DFT results

Zr3NbZn2 (P4/mmm, no. 123) by HSE → elastic constant C33 123.2 GPa, elastic constant C44 66.36 GPa, Poisson's ratio (Hill average) 0.390, longitudinal speed of sound in a polycrystal 4.441 km/s, transverse speed of sound in a polycrystal 1.887 km/s, elastic Debye temperature 236.9 K
1T-SnSe2, -1% uniaxial strain along [0001] by Hartree-Fock → theoretical smallest direct gap 7.445 eV [experiment: unstrained SnSe2 (CdI2 type (C6), P-3m1): smallest direct gap 1.62 eV (direct transition, optical absorption)]
HfPdCoSi2 (I-4m2, no. 119) by GGA-PBEsol → density of states within about 0.2 eV of the Fermi level 0.601 states/eV per atom, shear modulus (Hill average) 82.83 GPa, Young's modulus (Hill average) 217.2 GPa, elastic constant C11 262.9 GPa, elastic constant C12 142.4 GPa, elastic constant C13 149.1 GPa
BeCd3Se2Te2 (Pmm2), on the lattice of BeHg3Se2Te2 by r²SCAN → theoretical smallest direct gap 1.092 eV
V2Co3Al (P4/mmm, no. 123) by PET-OMat-S (machine-learned potential) → lowest optical phonon at the zone centre (negative if imaginary) 139.7 cm⁻¹
HfAgGa (Amm2, no. 38) by HSE03 → density of states within about 0.4 eV of the Fermi level 0.455 states/eV per atom
ordered In0.8Ga0.2P (I-4, no. 82) by DFT-LDA → bulk modulus 75 GPa
CuAuZnGeS4 (I-4, no. 82) by r2SCAN+D3(BJ)-ATM+SOC → theoretical band gap 0.66 eV
WTi3Si4 (Pmm2, no. 25) by GGA-PBEsol (remark: without LO-TO splitting) → top optical phonon 435 cm⁻¹
TaPd (P4/nmm, no. 129) by HSE → density of states within about 0.2 eV of the Fermi level 0.359 states/eV per atom, mean Fermi velocity 6.082 10⁵ m/s
TiTaNb2 (F-43m, no. 216) by r²SCAN (remark: without LO-TO splitting) → top optical phonon 207 cm⁻¹
ordered Mg0.25Cd0.5Zn0.25S (P-42m, no. 111) by GGA-PBEsol → static permittivity 8.7
LiYSe2 (P4/mmm, no. 123) by PET-OMat-S (machine-learned potential) → energy of formation -1.63 eV per atom
Nb5Co (P2/m) by HSE12s (remark: doubtful: the cell isn't fully relaxed) → density of states within about 0.4 eV of the Fermi level 0.757 states/eV per atom
Na2AgAuS2 (P-6m2, no. 187) by MACE-MPA-0 (machine-learned potential) → lowest optical phonon at the zone centre (negative if imaginary) 35.89 cm⁻¹
ordered ZrS0.5Se0.5Te (P3m1, no. 156) by r2SCAN+D3(BJ) → lowest optical phonon at the zone centre (negative if imaginary) 20.78 cm⁻¹
HfAuCuAl (F-43m) by MS0 → density of states within about 0.2 eV of the Fermi level 0.304 states/eV per atom, mean Fermi velocity 7.496 10⁵ m/s
3R-InCuO2 by r²SCAN → mean lattice thermal conductivity at 300 K 30.62 W/(m K), lattice thermal conductivity across the c axis at 300 K 26.63 W/(m K), lattice thermal conductivity along the c axis at 300 K 38.61 W/(m K), mean lattice thermal conductivity at 300 K with a single isotope of each element 31.38 W/(m K)
As5P3 (P1, no. 1) by HSE06+D3(BJ) → theoretical band gap 0.32 eV
wurtzite-kesterite Cu2ZnSiS4, -0.75% biaxial strain in the (001) plane by GGA-PBEsol → theoretical smallest direct gap 1.689 eV [experiment: unstrained Cu2ZnSiS4 (wurtz-stannite, Pmn21): smallest direct gap 3.39 eV (single crystal, E perpendicular to c, extrapolated to 0 K, piezoreflectance)]
BaGeF6 (R-3m) by DSH → theoretical band gap 12.35 eV
CsI2 (C2/m, no. 12) by HSE → theoretical band gap 2.30 eV
LiMgLaPd2 (I-4m2, no. 119), +0.8% uniaxial strain along [100] by HSE → volume 20.7 Å³ per atom
CaLuS2 (R-3m, no. 166) by OFR2 → density of states within about 0.2 eV of the Fermi level 0.311 states/eV per atom, mean Fermi velocity 7.053 10⁵ m/s